We ran DFT (r2SCAN) on NbFe$_3$Ni$_{12}$ in P4/mmm and found that its energy of the cheapest swap of two unlike atoms is 0.56 eV.

When UIrGa5 in P4/mmm is calculated with DFT (r2SCAN), the energy of the cheapest swap of two unlike atoms is 2.32 eV.

When Nb$_2$Mn$_3$Ir in P6$_3$/mmc is calculated with DFT (r2SCAN), the energy of the cheapest swap of two unlike atoms is 0.47 eV.

We ran DFT (r2SCAN) on Ti$_5$Ge$_3$ in P6$_3$/mcm and found that its energy of the cheapest swap of two unlike atoms is 4.16 eV.

When Dy$_2$Nb$_3$Si$_4$ in Pnma (elements: metals) is calculated with DFT (r2SCAN), the energy of the cheapest swap of two unlike atoms is 1.98 eV.

When Fe$_7$Ge$_3$ in C2/m is calculated with DFT (r2SCAN), the energy of the cheapest swap of two unlike atoms is 0.65 eV.

We ran hybrid DFT (HSE06) on CuRhSnS4 in P4122 (elements: metals) and found that its energy of the cheapest swap of two unlike atoms is 0.40 eV.

We ran DFT (r2SCAN) on CuZn$_2$InS$_4$ in Pmn2$_1$ and found that its energy of the cheapest swap of two unlike atoms is 0.25 eV.